Compound; Case; Functional; Quadrupole coupling eQVzz/h of ¹¹B [MHz]; Net spin on the atom (in its Voronoi cell) [electrons]
c-BN; N self-interstitial (N_i), charge 0, spin 1/2, about D2 symmetry, nucleus: B with 4 N at 1.56 to 1.59 Å, 2.84 Å from the atom with the most spin, mean of 4 alike; HSE06; -0.11; 0.000